compound & symmetry & system & method & remark & result \\
\hline
orthorhombic NiPtCo$_2$ & #38 & (100) biaxial strain, ε = -1.5% & r2SCAN & - & magnetic moment 1.26 Bohr magnetons per atom \\
monoclinic Cu$_2$NaKS$_2$ & #8 & - & r2SCAN & - & a 7.876 Å; b-axis lattice constant 17.79 Å; unit-cell parameter c 3.912 Å; calculated density 3.537 g/cc; average nearest-neighbor distance ⟨d$_{NN}$⟩ 2.527 Å \\
rhombohedral Ge$_2$AlTaO$_6$ & #148 & R$\bar{3}$ configuration, 100% heteroatomic pairs & r2SCAN+rVV10 & doubtful: it includes the strain energy of another functional's geometry & energy per atom referenced to the R3 atomic arrangement 0.100 meV per atom \\
orthorhombic In$_4$N$_2$PAs & #39 & - & r2SCAN & - & enthalpy of formation -0.14 eV atom⁻¹ \\
orthorhombic Si$_2$CP$_4$ & #41 & +1.8% [010]/[100] shear strain & HSE06 & - & calculated direct gap E$_g$,dir 1.241 eV; strain energy 0.161 meV per atom; shear stress 0.137 GPa \\
monoclinic GaNbHfC & #6 & at the lattice parameters of TaNbGaC & r2SCAN & - & calculated band gap 0.00 eV \\
NaBi2S3F & P21/m & - & PET-MAD-S 1.6 (machine-learned potential) & without LO-TO splitting & ω$_{max}$(Γ) 310 cm-1 \\
ZrRhAl5 & P4/mmm & - & AM05 & doubtful: it includes the strain energy of another functional's geometry & enthalpy of formation -0.59 eV atom⁻¹ \\
rhombohedral AlNi$_3$Ag$_3$ & #160 & - & EAM (force field) & - & bulk modulus B 115 GPa \\
trigonal H$_2$Mg$_2$O$_3$ & #164 & - & BEEF-vdW & - & enthalpy of formation -2.04 eV atom⁻¹ \\
tetragonal Re$_4$W$_2$Ti & #107 & - & SCAN+rVV10 & - & density of states within about 0.2 eV of the Fermi energy 0.719 states/eV per atom \\
monoclinic Pb$_3$Te$_2$Br$_2$ & #12 & - & PBEsol & - & cell volume per atom 36.3 Å³/atom \\
tetragonal Cr$_4$BC & #97 & (001) biaxial strain, ε = +1.6% & PBEsol+DMFT & - & largest long-lived d-shell local moment in the paramagnetic state 0.225 μB; max. d-shell μ$_{inst}$ 1.915 μB; m*/m$_{band}$ 1.264 \\
trigonal NiIr$_2$ & #164 & (11$\bar{2}$0) biaxial strain, ε = +1.5% & PBEsol+SOC & - & density of states within about 0.2 eV of the Fermi energy 1.394 states/eV per atom; mean Fermi velocity ⟨v$_F$⟩ 3.457 10⁵ m/s \\
monoclinic Fe$_5$Si & #12 & spin polarisation off & LDA & - & density of states within about 0.2 eV of the Fermi energy 1.516 states/eV per atom; relative energy vs. the run started from ferromagnetic order 32.13 meV per Fe atom \\
monoclinic Sn$_2$Ge$_2$SeTe$_3$ & #6 & -0.8% [010] uniaxial strain & HSE06 & - & calculated band gap 0.71 eV \\
tetragonal Ru$_2$CeSi$_2$ & #139 & - & PBEsol & - & density of states within about 0.2 eV of the Fermi energy 1.167 states/eV per atom; DOS spin polarization near E$_F$ 22.41 %; largest atomic spin magnetic moment 0.227 μB \\
tetragonal La$_5$BaSe$_8$ & #82 & - & PBEsol & - & elastic constant C$_{33}$ 126.9 GPa; elastic constant C$_{44}$ 31.40 GPa; polycrystalline Poisson's ratio ν (Hill average) 0.281; longitudinal acoustic velocity (polycrystalline average) 4.141 km s⁻¹; polycrystalline transverse sound velocity 2.287 km s⁻¹; elastic Debye temperature θ$_D$ 254.7 K \\
Eu2MgZnAl6 & C222 & +1.5% biaxial strain in the (100) plane & PBEsol & - & magnetic moment 1.40 Bohr magnetons per atom \\
C18H10Cl2O2S2 & P-1 & -0.75% uniaxial strain along [100] & HSE06+D3 & - & largest O–ligand distance in the first coordination shell 1.224 Å; average lateral strain 0.306 % \\
NiAs-type BaO & #194 & (10$\bar{1}$0) biaxial strain, ε = -3% & r2SCAN & - & strain energy 16.68 meV per atom; ⟨σ$_∥$⟩ (tension positive) -4.254 GPa \\
triclinic Sn$_4$Ga$_3$AlO$_{14}$ & #1 & at the lattice parameters of AlGa$_3$Ge$_4$O$_{14}$ & r2SCAN & doubtful: a control may not isolate what it is meant to, or may not be quite as described & electron effective mass m* 0.28 m_e \\
orthorhombic V$_2$ZrC & #63 & - & rev-vdW-DF2 & - & cell volume per atom 12.7 Å³/atom \\
tetragonal CoPtSr$_2$Si$_2$ & #115 & biaxially strained by +1.6% in the (001) plane, cell otherwise fixed & r2SCAN & doubtful & strain energy 5.050 meV per atom \\
rhombohedral AlBiO$_3$ & - & (10$\bar{1}$0) biaxial strain, ε = +1% & evGW0@PBEsol & doubtful: the step to a band edge, which was taken from another method's bands, may not hold here & calculated band gap 3.98 eV \\
BaLi2O2 & I41/amd & - & rigid-ion Morse (force field) & - & bulk modulus B 49 GPa \\
trigonal TiCr$_4$Se$_8$ & #164 & - & LDA & - & magnetic moment 0.79 Bohr magnetons per atom \\
NbHfPt2Te8 & C2/m & - & rev-vdW-DF2 & - & density of states within about 0.4 eV of the Fermi energy 0.428 states/eV per atom \\
BeAg2SnTe3S & P1 & - & r2SCAN & - & enthalpy of formation -0.30 eV atom⁻¹ \\
rhombohedral Pb$_2$K$_2$AsP & #160 & - & PBEsol & - & electron effective mass m* 0.28 m_e \\
LiAgIn2Se4 & I-4 & -1% biaxial strain in the (100) plane & GLLB-SC & - & electron effective mass m* 0.16 m_e \\
tetragonal Mn$_3$Ge & #139 & - & PBEsol+DMFT & - & largest long-lived d-shell local moment in the paramagnetic state 2.090 μB; max. d-shell μ$_{inst}$ 2.683 μB \\